Computed values

Zr2Ti3N5 (I4/mmm), +1.5% biaxial strain in the (001) plane, other dimensions held | PET-MAD-S 1.6 (machine-learned potential) | E(ε) − E(0): 8.878 meV atom⁻¹ | average in-plane stress (tensile positive): 8.524 GPa
zinc aluminate spinel, -1.6% biaxial strain in the (001) plane | PET-OMAD-S+D3(BJ) (machine-learned potential) | E(ε) − E(0): 4.158 meV atom⁻¹ | average in-plane stress (tensile positive): -4.485 GPa
Ba1 Cu2 S2 (I4/mmm), +2% uniaxial strain along [100] | PBEsol | E(ε) − E(0): 2.657 meV atom⁻¹ | uniaxial tensile stress (negative in compression): 2.405 GPa
Sr2TiNbO6 (P4/mmm), +0.8% biaxial strain in the (100) plane | CHGNet 0.3.0 (machine-learned potential) | E(ε) − E(0): 1.295 meV atom⁻¹ | average in-plane stress (tensile positive): 1.933 GPa
ordered Ge0.5Si0.5O2 (Cmmm), +2.25% shear strain between [001] and [100] | PBEsol | E(ε) − E(0): 2.863 meV atom⁻¹ | shear stress: 4.756 GPa
As2 Ta1 W1 (Pmm2), -1.2% biaxial strain in the (100) plane | PET-OMat-S (machine-learned potential) | E(ε) − E(0): 5.207 meV atom⁻¹ | average in-plane stress (tensile positive): -4.162 GPa
ordered Mg0.5Zn0.5O (P-6m2), -1% biaxial strain in the (10-10) plane | PET-OMAD-S (machine-learned potential) | E(ε) − E(0): 1.167 meV atom⁻¹ | average in-plane stress (tensile positive): -1.671 GPa
ordered Zn0.5Hg0.5I2 (P-4m2), -2.4% uniaxial strain along [100] | r2SCAN+rVV10 | E(ε) − E(0): 2.447 meV atom⁻¹ | uniaxial tensile stress (negative in compression): -0.880 GPa
Ba2 O6 Sn1 Ti1 (P4/mmm), +1% biaxial strain in the (001) plane | PET-OMat-S (machine-learned potential) | E(ε) − E(0): 2.373 meV atom⁻¹ | average in-plane stress (tensile positive): 2.683 GPa
Ba2 O6 Ti1 Zr1 (Amm2), +1.12% shear strain between [010] and [100] | CHGNet 0.3.0 (machine-learned potential) | E(ε) − E(0): 0.356 meV atom⁻¹ | shear stress: 0.711 GPa
Pd3Ni3GeSi2 (Pm), +1.5% uniaxial strain along [100] | PET-OMat-S (machine-learned potential) | E(ε) − E(0): 0.706 meV atom⁻¹ | uniaxial tensile stress (negative in compression): 1.130 GPa
ordered Hg0.25Zn0.75S (Pm), +3% biaxial strain in the (010) plane, other dimensions held | PBEsol | E(ε) − E(0): 18.54 meV atom⁻¹ | average in-plane stress (tensile positive): 4.510 GPa
In4AlAs5 (I-4m2), -1.6% uniaxial strain along [100] | PBE+D3 | E(ε) − E(0): 1.676 meV atom⁻¹ | uniaxial tensile stress (negative in compression): -1.227 GPa
Ge2 Si3 Sn1 (P3m1), +0.5% biaxial strain in the (0001) plane | GFN1-xTB (tight binding) | E(ε) − E(0): 0.494 meV atom⁻¹ | average in-plane stress (tensile positive): 0.657 GPa
ordered Mg0.75Cd0.25O (Pm-3m), -1% biaxial strain in the (001) plane | PBEsol | E(ε) − E(0): 2.110 meV atom⁻¹ | average in-plane stress (tensile positive): -2.994 GPa
CuAu-ordered Ga0.5Al0.5As (P-4m2), -1% biaxial strain in the (001) plane | SCAN | E(ε) − E(0): 1.825 meV atom⁻¹ | average in-plane stress (tensile positive): -1.261 GPa